Simulation summary

The reaction Hf(NMe2)4 → C8H23HfN4* + H* (by C-H scission; Hf(NMe2)4 = tetrakis(dimethylamido)hafnium) on NiAl(110) (clean surface) (A = 0.92 nm² per cell) was studied in RPBE//r2SCAN+rVV10 (remark: r2SCAN+rVV10 missed its lab check on barriers; crowded by its periodic images), where its activation energy Ea referenced to the adsorbed state equals 1.19 eV and its energy of the transition state with respect to the separated reactants equals 1.70 eV.
Within HSE06-D3(BJ)//r2SCAN+rVV10 with a ωB97M-V cluster correction, the etch step (*Si)2SiBr2 → the surface without it + SiBr2(g) (SiBr2 leaving; once the site has reacted with 1 HBr) on Si(100)(2×1)-Br, one Br atop each dimer atom (surface area of 1.18 nm² per cell) (remark: r2SCAN+rVV10 missed its lab check on barriers; includes the strain of a crowded layer) is found to have an activation energy of 2.02 eV, a barrier for the reverse step, starting from the adsorbed products of 0.19 eV and a maximum energy climb along the path through desorption, from any state to a later one of 2.53 eV.